With r2SCAN ΔSCF, we obtain for an In atom (neighbours O at 2.14, 2.25, 2.25, 2.41 and 2.57 Å; H at 1.75 Å; nearest metal Zn at 3.06 Å; 1.75 Å from the defect) at an O vacancy holding one H (charge -1; as H on metal; the missing O was bonded to 4 In; nearest metals In at 2.0 Å, In at 2.5 Å, In at 2.5 Å, Ga at 2.7 Å and In at 3.2 Å) in amorphous In-Ga-Zn oxide (In:Ga:Zn = 10:1:1) (remark: not checked against measurements; a learned potential made the glass; it may ionize in a larger cell; metals trap two of the electrons, and in HSE06 such forms are almost never as stable as charge +1; includes a lasting rearrangement of the glass; without the cell's charged background, about 0.2 eV higher per unit of positive charge) an In 3d BE shift vs. mean In BE of the defect-free film of 0.12 eV. With RPBE ΔSCF on r2SCAN+rVV10 geometries, we obtain for a C atom (bonded to 3 H and C; one of 4 alike) of intact adsorbed Si(OEt)4 on bare Pnma-NiSi(010) (shortest cell edge along b) (adsorbed at a surface density of 0.44 × 10¹⁴ per cm²) (remark: its lab check passed, but had no case like this; the thin slab distorts; the surface is metastable, as it has a lower form) a C 1s BE (vs. E$_{F}$, one-point calibration to experiment) of 285.56 eV. Calculations on a tantalum–hydrogen defect pair (Ta$_\text{Hf}$–H$_\text{i}$) in monoclinic hafnium(IV) oxide (charge-state-specific ground-state geometry) with DD-r2SCAN (remark: not checked against measurements) yield a relaxation volume at charge -1, Fermi level at the top of the valence band of 2.1 Å³ and a relaxation volume ΔV$_{rel}$ of the -1 charge state, Fermi energy at the conduction band edge of 0.8 Å³. Calculations on vacancy-mediated migration of bismuth in tantalum diboride (TaB$_{2}$) [P6/mmm, #191] (substitutional on the Ta site, paired with V_Ta) with RPBE on r2SCAN geometries (remark: not checked against measurements) yield an impurity–vacancy binding energy (positive if attractive) of 0.33 eV. Calculations on the C54-TiSi$_{2}$(111) slab with one Sc atom substituted at the Ti site 1.8 Å below its Si-terminated surface (indices refer to a cell with a < b < c) with RPBE on rescaled rev-vdW-DF2 geometries (remark: the same calculation in rev-vdW-DF2 missed its lab check on pure metals; the clean surface is partly reconstructed) yield an energy to replace one titanium atom with scandium using the elemental solids as reservoirs of 0.05 eV and an energy change on moving the impurity to this site from an equivalent site 4.7 Å below the surface of -0.68 eV. With r2SCAN+rVV10, we obtain for the reaction Hf-O-H* + ZrCl4 → Hf-O-ZrCl3* + HCl (next cycle's ligand exchange; following O-H* + HfCl4 → O-HfCl3* + HCl and then O-HfCl3* + H2O → O-HfCl2(OH)* + HCl and then O-HfCl2(OH)* + H2O → O-HfCl(OH)2* + HCl and then O-HfCl(OH)2* + H2O → O-Hf(OH)3* + HCl; the grafted Hf is bonded to one O and one OH of the surface) on hydroxylated α-cristobalite SiO$_{2}$(101) with 4.9 single silanols per nm² (surface supercell of 1.63 nm²) (remark: this method missed its lab check on barriers; a lower path may exist) an activation barrier relative to the adsorbed state of 1.21 eV and a ΔE‡_overall, largest rise from any state to a subsequent one, desorption step included of 1.47 eV. With rev-vdW-DF2//r2SCAN+rVV10, we obtain for the reaction ScI* + F* + SiI4(g) → ScI2* + SiFI3(g) at a top Sc atom (originally bonded to 5 F) on five-coordinate site of ScF$_{3}$(100) (cell area 1.62 nm²) (remark: not checked against measurements; a state may be metastable; includes a rearrangement of the surface) a reaction energy ΔE for taking up the ligand of -0.16 eV. Calculations on an H atom (neighbours Ga at 1.67 Å (which has 4 O), Ga at 1.89 Å (4 O); nearest O at 2.44 and 2.48 Å) at an O vacancy holding one H (charge -1; as H on metal; the missing O was bonded to 3 Ga; nearest metals Ga at 1.9 Å, Ga at 2.0 Å, Ga at 2.2 Å, Ga at 3.0 Å and Ga at 3.2 Å) in amorphous Ga$_{2}$O$_{3}$ (a-Ga$_{2}$O$_{3}$) with r2SCAN meta-GGA (remark: such values missed their lab check, which had only other elements; a learned potential made the glass; metals trap two of the electrons) yield an electric quadrupole coupling constant C_Q of the ²H nucleus of 0.065 MHz and an electric-field-gradient (EFG) asymmetry η of 0.23. With optB88-vdW on rev-vdW-DF2 geometries, we obtain for an ordered monolayer of the phosphonic acid C10H6F17O3P (R-PO(OH)2 → RPO3* + H2, R = 1H,1H,2H,2H-perfluorodecyl) on pristine Rh(111) (1-molecule cell, 2.68 molecules/nm²) (remark: not checked against measurements) a per-molecule reaction energy ΔE$_{r}$ (from the uncoated surface and gaseous reactant, ΔE$_{r}$ < 0 favorable) of -1.99 eV. With DD-PBE0 on HSE06 geometries, we obtain for Al on B's site next to Be on B's site in h-BN [P63/mmc] (at the measured lattice, charge 0, spin 1/2, about C1 symmetry, nucleus: N with 2 B at 1.41 Å and 1 Be at 1.55 Å, 2.55 Å from the atom with the most spin) a ¹⁴N isotropic hyperfine coupling constant of 7.71 MHz, a ¹⁴N dipolar HFCC A$_{dip}$ (A∥ = A$_{iso}$ + 2A_dip) of 3.35 MHz, a ¹⁴N NQCC of -1.74 MHz and a net spin within the atom's Voronoi cell of 0.056 electrons. With HSE06 hybrid DFT, we obtain for a magnesium–zinc defect pair (Mg$_\text{In}$–Zn$_\text{In}$) in bixbyite diindium trioxide [Ia$\bar{3}$, #206] (charge -1, spin 1/2, on the In site with 6 O at a mean 2.18 Å and the In site with 6 O at a mean 2.19 Å, about C1 symmetry, nucleus: In with 6 O at 2.13 to 2.25 Å, 4.8 Å from the atom with the most spin) (remark: this charge is never the stable one; the isotropic part lacks core polarization) an indium-115 isotropic HFC constant of -22.1 MHz and an anisotropic ¹¹⁵In hyperfine interaction constant b (A∥ = a + 2b) of 1.22 MHz. With RPBE-D3//r2SCAN+rVV10, we obtain for F2 adsorbed on a free monolayer of WS2 (coverage 0.72 per nm², intact) (remark: not checked against measurements; at best metastable, as a reacted form is lower in r2SCAN+rVV10) an adsorption energy (negative if bound) of -0.07 eV. With RPBE//rev-vdW-DF2, we obtain for CH$_{3}$CH$_{2}$I* dissociation to CH$_{3}$CHI* + H* on F/Ru(0001) with 11.8 F atoms/nm² (A = 1.02 nm²) (remark: the barrier may be far too high, as the path may not begin at the reactant's lowest pose; the clean surface's value is doubtful) a difference in gas-referenced transition-state energy between the covered and clean surfaces (covered − clean) of 2.34 eV. Calculations on a boron–nitrogen defect pair (B$_\text{Mg}$–N$_\text{O}$) in rock-salt magnesium monoxide (charge -1, spin 1/2, about Cs symmetry, nucleus: O with 5 Mg at 1.95 to 2.05 Å, 2.81 Å from the atom with the most spin) with r2SCAN on HSE06 geometries (remark: this charge is never the stable one) yield an eQV_zz/h at the ¹⁷O nucleus of 1.66 MHz and a net spin within the atom's Voronoi cell of 0.036 electrons. With r2SCAN+rVV10, we obtain for the reaction Si-H + H2S → Si-SH + H2 of one molecule with one Si-H bond in hydrogenated amorphous silicon, with 10% H (modelled as H12Si108) (at one 1.5 Å bond picked for a low transition state, with the attacked Si bonded to 1 H and 3 Si, and the leaving H to 1 Si) (remark: a learned potential made the glass; some cells of the glass have a lower form) a vibrational zero-point term in the reaction energy (starting from the free molecule and the gas-free glass, ending with the by-product as free gas) of -0.09 eV. Calculations on the reaction S-S + HBr → S-Br + H-S of one molecule with one S-S bond in amorphous GeS2 (at one 2.06 Å bond picked for a low transition state, with the attacked S bonded to 1 S and 1 Ge, and the leaving S to 2 S at an angle of 107° to the bond) with PBE0-D3(BJ) on r2SCAN+rVV10 geometries (remark: a learned potential made the glass) yield a computed Γ-point band gap of the cell before the molecule is introduced of 3.29 eV, a computed supercell band gap at Γ with the unreacted molecule nearby of 3.23 eV and a computed HOMO–LUMO gap of the product cell at Γ of 3.28 eV. With PBE0-D3(BJ)//ωB97X-D3(BJ), we obtain for the gas-phase reactant complex of MoOCl₃ + (CH₃)₂NNH₂ -> MoO(CH₃N(CH₃)NH)Cl₂ + HCl (protolysis) (doublet state) (remark: not checked against measurements) a 298 K enthalpy referenced to the isolated reactants of -132.9 kJ mol⁻¹. With r2SCAN meta-GGA, we obtain for wurtzite ZnO alloyed with Ca at 50% of the cation sites (fully relaxed, single Zn$_{24}$Ca$_{24}$O$_{48}$ SQS) (remark: not checked against measurements) a piezoelectrically stiffened longitudinal sound velocity along the c axis of 5.84 km/s. Calculations on a Ga atom (bonded to 4 O; 3.97 Å from the defect) at interstitial H (charge +1; as a hydroxyl; nearest metals In at 2.5 Å, In at 2.6 Å, Ga at 2.9 Å, In at 3.2 Å and In at 3.5 Å) in amorphous InGaZnO$_{4}$ with a low mass density of 5.53 g cm⁻³ with HSE06 on r2SCAN geometries (remark: such values missed their lab check; a learned potential made the glass) yield a ⁷¹Ga quadrupole coupling C_Q (eQV_zz/h) of 15.4 MHz. With HSE06-D3(BJ)//r2SCAN+rVV10, we obtain for the etch step (*Si)2(*SiF)SiF + NF3(g) → (*Si)(*SiF)SiF2 + *Si(NF2) (NF3 breaking the Si-Si back bond) on F-terminated Si(100)-(2×1) (one F per dimer atom) (in-plane cell area of 1.18 nm²) (remark: its k-points omit Γ, so the gap may be too wide) a computed electronic gap of the starting thin slab model, counting surface states of 1.88 eV, a pre-reaction highest occupied energy level of the slab with respect to vacuum of -7.12 eV and a lowest unoccupied level of the slab relative to the vacuum level before reaction of -5.24 eV. With transition-state theory with Eckart tunneling on ωB97M-V//ωB97X-D3(BJ), we obtain for the gas-phase addition of H$_{2}$S to MoO$_{2}$Br$_{2}$ to form MoO(OH)(SH)Br$_{2}$ (remark: not checked against measurements; may be far slower at low pressure) a log10 per-collision reaction probability (HPL, 100 °C) of -17.2, a log10 per-collision reaction probability (HPL, 200 °C) of -14.7, a log10 per-collision reaction probability (HPL, 300 °C) of -12.9 and a log10 per-collision reaction probability (HPL, 400 °C) of -11.7. Calculations on an adsorbed Zn4 cluster on the basal plane of monolayer 1T-PtSe$_{2}$ (lowest total energy among the structures sampled, no cluster-surface reaction) with rev-vdW-DF2 (remark: the same calculation in r2SCAN+rVV10 missed its lab check; the flat form isn't level) yield a per-atom dissociation energy of the supported cluster into isolated adatoms of 0.17 eV, a ΔE for detaching one adatom to infinite separation on the surface of 0.33 eV, an excess energy per atom relative to the bulk metal of 0.74 eV, an average binding energy per atom of the supported cluster, free-atom reference (positive = bound) of 0.36 eV and a ΔE of fission into supported clusters of size 2 and 2 of 0.38 eV. With HISS, we obtain for a tungsten–hydrogen defect pair (W$_\text{Hf}$–H$_\text{i}$) in ordered Hf$_{0.5}$Zr$_{0.5}$O$_{2}$ [Pc, #7] (overall spin moment 2 μB when the defect charge is -1, 1 μB when it is -2, metastable arrangement when it is -1) (remark: such values missed their lab check) an E$_{opt}$ (vertical), electron photoionization to the conduction band from charge -2 of 2.49 eV. Calculations on a Ga atom (bonded to 4 O; 1.83 Å from the defect) at an O vacancy (charge +2; the missing O was bonded to 2 Ga and 1 Zn; nearest metals Ga at 1.8 Å, Zn at 1.9 Å, Ga at 2.7 Å, In at 3.1 Å and Zn at 3.1 Å) in amorphous InGaZnO_x (In/Ga/Zn molar ratio 1/3/6) with HSE06 on r2SCAN geometries (remark: such values missed their lab check; a learned potential made the glass; the sign means little, as η is near 1) yield a ⁷¹Ga quadrupole coupling C_Q (eQV_zz/h) of -24.3 MHz. Calculations on B at a vacancy trap on the Si sublattice of pentatitanium trisilicide (Ti$_{5}$Si$_{3}$) [P6$_{3}$/mcm, #193] with PBEsol on rescaled r2SCAN geometries (remark: not checked against measurements) yield a log₁₀ c$_{v}$ for 50% B trapping at 100 °C (c$_{v}$ in vacancies per host atom) of -24.6, a log₁₀ c$_{v}$ for 50% B trapping at 400 °C (c$_{v}$ in vacancies per host atom) of -14.2 and a log₁₀ c$_{v}$ for 50% B trapping at 800 °C (c$_{v}$ in vacancies per host atom) of -9.4. With DFT-LDA, we obtain for polar orthorhombic (Pca21) Hf$_{0.5}$Zr$_{0.5}$O$_{2}$ with Si on 3.12% of the cation sites and Ce on 3.12% of the cation sites (fully relaxed, single Hf$_{15}$Zr$_{15}$SiCeO$_{64}$ SQS) (remark: not checked against measurements) a lattice constant a of 5.198 Å, a b of 4.994 Å and a unit-cell dimension along the c axis of 5.024 Å. Calculations on an O atom (bonded to 1 Ga and 2 Zn at 1.82 to 1.97 Å) in amorphous ternary oxide containing gallium and zinc in a mole ratio of 1 to 1 (defect-free, melt-quenched sample 8) with HSE06 on r2SCAN geometries (remark: such values missed their lab check; a learned potential made the glass) yield a ¹⁷O C_Q of 5.45 MHz. With r2SCAN-D4/SMD//B3LYP-D4, we obtain for the aqueous reaction H2O + C6H8O3Si (SMILES O[Si](O)(O)c1ccccc1) → Si(OH)4 + C6H6 (SMILES c1ccccc1) (undissociated molecules at 1 mol/L in pure water, no explicit solvent) (remark: checked against only a few measurements) a free-energy change ΔG from reactants to products at 25 °C of -112.6 kJ mol⁻¹. With r2SCAN meta-GGA, we obtain for F-43m InAs containing 2.8×10²⁰ cm⁻³ of Hg_In defects (1.56% of In sites) (ordered neutral dopants, r2SCAN+rVV10 lattice parameters of the pristine host, spin-orbit coupling neglected) (remark: not checked against measurements) a doping-induced valence band edge shift (aligned at the host cores) of 0.066 eV, an unfolded spectral weight of the valence band maximum of 93 %, a projection of the VBM state onto Hg of 2.6 %, a CBM shift upon doping, with host-core alignment of 0.018 eV, a Bloch character retained by the conduction band edge of 100 % and a fraction of the conduction band edge state on mercury of 0.6 %. Calculations on an oxygen–sulfur defect pair (O$_\text{As}$–S$_\text{As}$) in zinc-blende gallium monoarsenide [F$\bar{4}$3m, #216] (charge +1, spin 1/2, about Cs symmetry, nucleus: S with 4 Ga at 2.44 to 2.50 Å, part of the defect, 2.5 Å from the atom with the most spin) with DD-PBE0 on HSE06 geometries (remark: this charge is never the stable one; the isotropic part lacks core polarization) yield an isotropic component of the sulfur-33 hyperfine interaction of 21.4 MHz and a b(³³S) [A∥ = a + 2b] of 4.74 MHz. Calculations on the reaction CuCl* → Cu* + Cl* on Al-terminated θ-CuAl2(001) precovered with 19.2 H per nm² (A = 1.46 nm²) with r2SCAN+rVV10//rev-vdW-DF2 (remark: the same calculation in rev-vdW-DF2 missed its lab check on clean surfaces' barriers; the surface itself rearranges; the barrier may be too high, as the path starts above the reactants' lowest state; the saddle has no imaginary mode on a rigid slab; the layer rearranges into a higher form than its reference, and a lower one may exist; the saddle is mainly another motion than the bond's breaking) yield a reverse activation barrier from the separately adsorbed products of 1.14 eV. With HSE06 on r2SCAN geometries, we obtain for an O atom (bonded to 2 In and 2 Zn at 1.93 to 2.15 Å) in amorphous InGaZnO_x (In/Ga/Zn molar ratio 5/1/3) (defect-free, melt-quenched sample 5) (remark: such values missed their lab check; a learned potential made the glass) a ¹⁷O C_Q of 3.09 MHz.